DFT results

- Zn₄CdTe₄Se (Imm2), substitutional lithium on the zinc site: derived from HSE06 and from a hydrogen-like model (on r²SCAN+rVV10's band mass) distance of the dopant's acceptor level from the nearer band edge 0.04 eV
- ZnBeSi₂As₄ (I-4), substitutional boron on the silicon site: derived from HSE06 and from a hydrogen-like model (on r²SCAN's band mass) distance of the dopant's acceptor level from the nearer band edge 0.05 eV
- 4H-SiC (P63mc), B on Si's site: derived from HSE06 and from a hydrogen-like model (on r²SCAN's band mass) distance of the dopant's acceptor level from the nearer band edge 0.16 eV
- Al₈SbAs₇ (F-43m), substitutional beryllium on the aluminum site: derived from HSE06 and from a hydrogen-like model (on r²SCAN's band mass) distance of the dopant's acceptor level from the nearer band edge 0.08 eV